DFT results

compound & symmetry & system & theory & remark & result \\
\hline
an isolated pair of neutral Fe and Cs atoms & - & lowest electronic state found, relative to the separate atoms & scalar-relativistic LDA & not checked against measurements & two-body interaction energy at 0.7 Å separation 661.9 eV; two-body interaction energy at 0.8 Å separation 405.5 eV; two-body interaction energy at 0.9 Å separation 247.2 eV; two-body interaction energy at 1 Å separation 150.8 eV; two-body interaction energy at 1.1 Å separation 94.34 eV; two-body interaction energy at 1.2 Å separation 60.84 eV \\
gas-phase dissociative ionization e⁻ + 4-MeOC6H4NH2 → C7H8NO (SMILES COc1ccc([NH])cc1) + H⁺ + 2 e⁻ & - & parent molecule: 4-methoxyaniline & ωB97M-V//ωB97X-D3(BJ) & - & reaction threshold energy from thermochemistry at 0 K 17.18 eV \\
GaInZnO₄ & No. 160 & Sb substitutional on In (Sb(In)), ordered model, charge +2, no free-carrier scattering, 1e20 defects/cm³ & r2SCAN + T-matrix and Boltzmann transport & this method missed its lab check on dopants that give free carriers; the defect's scattering is probably a little low; the real, disordered material conducts heat much less well & lattice thermal conductivity perpendicular to the c axis at 300 K 24.6 W/(m K); κph(300 K) along c 18.4 W/(m K) \\
wurtzite BeO & P63mc & Cr on Be's site & DFT-r2SCAN & this charge state isn't settled & minimum Cr–O interatomic distance in charge state +2 1.75 angstrom; off-center distance of the Cr dopant, charge state +2 0.21 angstrom; minimum Cr–O interatomic distance in charge state +1 1.83 angstrom; off-center distance of the Cr dopant, charge state +1 0.25 angstrom; minimum Cr–O interatomic distance in charge state 0 1.94 angstrom; off-center distance of the Cr dopant, charge state 0 0.17 angstrom \\
amorphous SiO₂ with 4.1 OH per 100 Å² of surface & - & reaction O-H* + HfCp(NMe2)3 → O-Hf(C5H5)(NMe2)2* + HNMe2 (HfCp(NMe2)3 = (cyclopentadienyl)tris(dimethylamido)hafnium) at a full inhibitor layer of (dimethylamino)trimethylsilane (bound by SiMe3(NMe2) + H* → SiC3H9* + C2H7N; 2.8 per nm²), 1.45 nm² cell, gas at 10 Pa & transition-state theory on r2SCAN+rVV10 & not checked against measurements; a spectator ligand has slipped on or left its metal; from a constrained structure, not a true saddle; one patch of a glass that a learned potential made; the slab has a lower form; with estimated vibrations & log10 of the net rate per site in s⁻¹ at 150 °C, ignoring competing reactions -25.3; log10 of the net rate per site in s⁻¹ at 250 °C, ignoring competing reactions -21.4; log10 of the net rate per site in s⁻¹ at 350 °C, ignoring competing reactions -18.8 \\
non-crystalline Ga-Zn oxide of metal composition Ga:Zn = 1:1 & - & Ga atom (bonded to 4 O; 3.16 Å from the defect) at an O vacancy holding one H (charge -1; as H on metal; the missing O was bonded to 2 Ga and 2 Zn; nearest metals Ga at 1.5 Å, Ga at 1.6 Å, Zn at 1.9 Å, Zn at 2.4 Å and Zn at 2.9 Å) & LAK on r2SCAN geometries & such values missed their lab check; a learned potential made the glass; metals trap two of the electrons, and in HSE06 such forms are almost never as stable as charge +1 & ⁷¹Ga QCC (C_Q) 21.7 MHz \\
Si₃₆O₇₅H₆ model of amorphous SiO₂ with a 1:6 OH-to-Si ratio & - & reaction Si-O + H2O → Si-OH + H-O of one molecule with one Si-O bond, lowest found in a search over such bonds & r2SCAN on r2SCAN+rVV10 geometries & barely checked against measurements; the glass is a bond-switching model; probably about 0.2 eV too low, to judge by coupled cluster on molecules & barrier height ΔE‡ relative to the infinitely separated molecule and glass 0.48 eV \\
V_N near the Al₂O₃/GaN(0001) interface & - & 6.2 Å into the GaN from interface 2, the N face, (000-1), of GaN against Al2O3, at a site bonded to 4 Ga & TASK & one site in one model; one charge is only metastable; the same calculation in HSE06 missed its lab check & (+3/+2) charge transition level above the VBM of GaN -0.08 eV; (+3/+1) charge transition level above the VBM of GaN -0.16 eV; (+2/+1) charge transition level above the VBM of GaN -0.24 eV \\
RhCl₃ on the (111) surface of rhodium & - & - & RPBE//rev-vdW-DF2 & the same calculation in rev-vdW-DF2 missed its lab check; some starts fell apart, so it may be short-lived & adsorption energy (negative values indicate binding) -3.10 eV; formation energy relative to Rh(s), HCl(g) and H₂(g) -0.87 eV \\
gaseous Rh(chd)⁺ & - & cation of: (1,3-cyclohexadiene)rhodium & ωB97M-V//ωB97X-D3(BJ) & - & multiplicity of the electronic ground state 1 \\
interstitial O in amorphous In-Ga-Zn oxide (In:Ga:Zn = 5:1:6) & - & at a site where it rests at charge 0 as a peroxide ion, with O bonded to Ga at 1.88 Å, Zn at 1.98 Å, and O bonded to Zn at 1.98 Å, Zn at 2.01 Å, Fermi level at the conduction band minimum, against ½O2 & HSE06 (relaxed in HSE06) & a learned potential made the glass; not checked against measurements, and a related check on crystals missed; one site in one model & formation energy in charge state 0 0.61 eV \\
PbZn₅La₂ & No. 63 & r2SCAN structure, axes a < c < b & r2SCAN with spin–orbit coupling & - & vF (Fermi-surface average) 4.00 ×10⁵ m/s \\
SiOCN glass (H atomic fraction 11%, model stoichiometry Si₄₀O₄₀N₁₈C₁₀H₁₄) & - & reaction Si-N + H2 → Si-H + H-N of one molecule with one Si-N bond, at one 1.73 Å bond picked as typical, with the attacked Si bonded to 2 O, 1 N and 1 C, and the leaving N to 3 Si at angles of 116° and 118° to the bond & r2SCAN+rVV10 & barely checked against measurements; the glass is a bond-switching model; probably about 0.2 eV too low, to judge by coupled cluster on molecules; the attacked bond doesn't fully break & barrier height ΔE‡ relative to the infinitely separated molecule and glass 2.64 eV; activation energy Ea from the lowest-energy pre-reaction state at the bond 2.77 eV \\
second saddle point along the path for aqueous-phase Si–N cleavage by OH⁻ in a Si(OH)₃–NHSi(OH)₃ cluster representing silicon nitride & - & 3 further explicit waters, etchant at 1 mol/L, associative path; at this point: H transfer & ωB97M-V/SMD//B3LYP-D4 & - & Wiberg bond index of the Si–N bond to the leaving group 0.48; net atomic charge of the silicon centre from intrinsic atomic orbitals 1.84 e; leaving-nitrogen IAO charge -1.09 e \\
RuAl & Pm-3m & free-standing 0.8 nm diameter [110] nanowire, 16 atoms per repeat, as Al8Ru8, 300 K, current along the wire & DFT-r2SCAN & not checked against measurements; magnetic here, unlike the bulk, perhaps spuriously & ballistic conductance at E − EF = -0.2 eV 5.05 G₀; ballistic conductance at E − EF = -0.1 eV 5.45 G₀; ballistic conductance at E − EF = +0.1 eV 4.97 G₀; ballistic conductance at E − EF = +0.2 eV 6.24 G₀ \\
amorphous HfO₂ with 6.7 OH per 100 Å² of surface & - & bis(cyclopentadienyl)dimethylhafnium adsorbed on a full inhibitor layer of trimethoxy(propyl)silane (bound by Si(nPr)(OMe)3 + H* → SiC5H13O2* + CH4O; 2.5 per nm²), less one molecule per cell,, 1.19 nm² cell & r2SCAN+rVV10 & not checked against measurements; one patch of a glass that a learned potential made & molecular adsorption energy (negative if bound) -1.04 eV \\
thermal ALD of ruthenium films on Ru(0001) from Ru₃(CO)₁₂, with HCOOH as the second reactant & - & doses: 10 Pa for 2 s then 100 Pa for 10 s, with 5 s purges & a mean-field microkinetic model on RPBE//rev-vdW-DF2 (worse than guessing on published processes) & this model missed its lab check; the model has no sink for the precursor's carbon, so any that stays limits growth; unlimited, CVD-like growth from an endless supply of gas, with solid C favoured & net areal density of Ru atoms added per cycle at 200 °C 140000 atoms/nm² \\
InY₃C & No. 221 & r2SCAN structure & HSE06 + Boltzmann transport with a constant mean free path & the same calculation in r2SCAN missed its lab check; its Fermi surface is small, so slight doping could change this greatly & ordinary Hall coefficient for ωcτ ≪ 1 at 295 K (RH < 0 for electrons) -201 ×10⁻¹⁰ m³/C \\
polar orthorhombic (Pca21) Hf₀.₅Zr₀.₅O₂ & - & (001) film at 0% biaxial strain, one quasi-random Hf16Zr16O64 cell, lowest unconstrained path found for polarization reversal in 32 formula units & DFT-PBEsol & not checked against measurements & switching barrier Eb 32.4 meV per formula unit \\
amorphous Si₃N₄, surface groups: 4.3 NH₂/nm² + 4.3 NH/nm² & - & HfCl4 adsorbed on a full inhibitor layer of butylamine (bound by BuNH2 → C4H11N*; 1.7 per nm²), 1.16 nm² cell & HSE06-D3(BJ)//r2SCAN+rVV10 & not checked against measurements; one patch of a glass that a learned potential made; the slab has a lower form & molecular adsorption energy (negative if bound) -2.59 eV \\
compressively strained SiO₂/Si(001) (1.5% biaxial) & - & O atom (bonded to 2 Si at 1.62 to 1.65 Å with an angle of 131°; 3.1 Å from the defect's centre; 1.5 Å into the amorphous SiO2 from the interface) at a Si dangling bond (backed by three Si, a centre of the Pb family) (charge 0; spin moment 1 μB; 0.9 Å into the Si from the interface) in a stack & HSE06 ΔSCF & atoms' shifts narrowly missed their lab check; one small model of the interface; the mean of any spin-split line & change in the same atom's O 1s binding energy on introducing the defect -0.01 eV \\
clean tungsten (110) surface & - & reaction HfCpCl3 → C5H4Cl3Hf* + H* (by C-H scission; HfCpCl3 = trichloro(cyclopentadienyl)hafnium) at a full inhibitor layer of bis(dimethylamino)dimethylsilane (bound by SiMe2(NMe2)2 → SiC4H12N* + C2H6N*; 1.3 per nm²), 1.48 nm² cell & r2SCAN+rVV10 & the inhibitors move aside, over an unknown barrier & Bader charge on the reacting C atom in the transition state -0.32 e; Bader charge on the reacting H atom in the transition state -0.08 e \\
InAs & No. 216 & in tension along [110], other stresses relaxed & DFT-r2SCAN & not checked against measurements & engineering tensile strain at peak stress 22.5 % \\
wurtzite ZnO & No. 186 & F–S complex (F(O)–S(O)), charge +1, atom: F with 4 Zn at 2.16 to 2.17 Å, part of the defect & HSE06 ΔSCF on r2SCAN geometries & such values missed their lab check, which had only other elements & F 1s core-level binding energy shift relative to substitutional F on the O site in charge state +1 -0.04 eV \\